Simulation summary

A Ga atom (neighbours O at 1.84, 1.87 and 1.87 Å; H at 1.67 Å; nearest metal Ga at 2.98 Å; 1.67 Å from the defect) at an O vacancy holding one H (charge +1; as H on metal; the missing O was bonded to 3 Ga; nearest metals Ga at 1.7 Å, Ga at 2.0 Å, Ga at 2.3 Å, Ga at 3.3 Å and In at 3.5 Å) in amorphous indium gallium oxide with an atomic In:Ga ratio of 1:1 was studied in HSE06 ΔSCF on r2SCAN geometries (remark: not checked against measurements; a learned potential made the glass; without the cell's charged background, about 0.2 eV higher per unit of positive charge), where its XPS chemical shift ΔE$_{b}$ of the Ga 2p level relative to its mean in the defect-free film equals 0.22 eV.
Within r2SCAN ΔSCF, a Ga atom (with a share of the trapped electrons; neighbours O at 1.85, 1.92 and 1.92 Å; nearest metal In at 2.57 Å; 5.11 Å from the defect) at an O vacancy holding one H (charge -1; as H on metal; the missing O was bonded to 1 In and 3 Ga; nearest metals Ga at 1.4 Å, Ga at 2.0 Å, Ga at 2.3 Å, In at 3.1 Å and Ga at 3.3 Å) in amorphous indium gallium oxide with an atomic In:Ga ratio of 1:2 (remark: not checked against measurements; a learned potential made the glass; metals trap two of the electrons, and in HSE06 such forms are almost never as stable as charge +1; without the cell's charged background, about 0.2 eV higher per unit of positive charge) is found to have a XPS chemical shift ΔE$_{b}$ of the Ga 2p level relative to its mean in the defect-free film of -0.64 eV.
A Ga atom (neighbours O at 1.87, 1.93, 1.98 and 2.10 Å; H at 1.54 Å; nearest metal Ga at 2.89 Å; 1.54 Å from the defect) at an O vacancy holding one H (charge -1; as H on metal; the missing O was bonded to 3 Ga; nearest metals Ga at 1.6 Å, Ga at 1.7 Å, Ga at 2.2 Å, Ga at 3.2 Å and Ga at 3.3 Å) in amorphous Ga-Zn oxide (Ga:Zn = 5:1) was studied in LAK ΔSCF on r2SCAN geometries (remark: not checked against measurements; a learned potential made the glass; metals trap two of the electrons; without the cell's charged background, about 0.2 eV higher per unit of positive charge), where its XPS chemical shift ΔE$_{b}$ of the Ga 2p level relative to its mean in the defect-free film equals -0.10 eV.